Computed values

At the r²SCAN level, InNaSe$_{2}$ in #166 shows a density ρ of 5.10 g/cm³, an energy above the convex hull of competing phases of -45 meV/atom and a crystal binding energy relative to isolated atoms of 3.14 eV per atom.